{"formula": "XeIF7 (001) on top of AlGa3N4 (010) [wurtzite (11-20)]", "xc": "r²SCAN+rVV10 with HSE06 band edges", "valence band offset Ev(XeIF7) − Ev(AlGa3N4) [eV]": -3.29, "conduction band offset Ec(XeIF7) − Ec(AlGa3N4) [eV]": -2.33}